First-principles data

PET-OMAD-S (machine-learned potential) gives MgSe (Cmc21, no. 36) an elastic Debye temperature of 210.4 K.

PET-OMat-S (machine-learned potential) gives ordered Cd0.75Hg0.25SnS (Cm, no. 8) an elastic Debye temperature of 135.3 K.

DFT (PBEsol) gives YScTi (I4mm, no. 107) an elastic Debye temperature of 298.5 K.

PET-OMAD-S (machine-learned potential) predicts that Ag2Al2Se3Te (C2) has an elastic Debye temperature of 204.2 K.

DFT (PBEsol) gives ordered In0.5Ga0.25Al0.25Sb (I-4, no. 82) an elastic Debye temperature of 227.3 K.

DFT (PBEsol) gives ScCo2Pb (Fm-3m) an elastic Debye temperature of 348.5 K.

DFT (PBEsol) predicts that CsNbOBrCl3 (P1) has an elastic Debye temperature of 144.6 K.

GAM gives LuCoH6 (R-3m, no. 166) an elastic Debye temperature of 423.9 K.

DFT-LDA predicts that HfRh2Cu (P4/mmm, no. 123) has an elastic Debye temperature of 377.4 K.

PBEsol+U gives LaLuCu2O2S2 (P4mm, no. 99) an elastic Debye temperature of 259.9 K.

DFT (PBEsol) gives ordered Ga0.5Al0.5N (C2/m, no. 12) an elastic Debye temperature of 690.2 K.

DFT (PBEsol) gives RbBeSb (P-6m2, no. 187) an elastic Debye temperature of 253.5 K.